Calculated properties

* hexagonal Mn<sub>3</sub>Ga, Na substitutional on Mn, on 1 of 18 sublattice sites: DFT-PBEsol (remark: not the ground state; doubtful) substitution energy 2.17 eV
* intermetallic Mn<sub>2</sub>Pt<sub>9</sub>Sn [P4/mmm], Ti substitutional on Mn, on 1 of 4 sublattice sites: MACE-MPA-0 (machine-learned potential) substitution energy -2.13 eV